compound & theory & remark & result \\
\hline
Cu self-diffusion along the Σ5 (001) twist grain boundary in fcc Cu & DFT-PBEsol & the same calculation in r2SCAN missed its lab check & diffusion activation energy along [310], including any defect formation 0.85 eV; diffusion activation energy along [-130], including any defect formation 0.87 eV; minimum activation energy over directions, referenced to bulk diffusion -1.22 eV \\
diffusion of host Ru atoms along the [1-210](20-21) STGB of HCP ruthenium & DFT-PBEsol & the same calculation in r2SCAN missed its lab check & diffusion activation energy along [1-210], including any defect formation 3.17 eV; diffusion activation energy along [10-1-4], including any defect formation 4.52 eV \\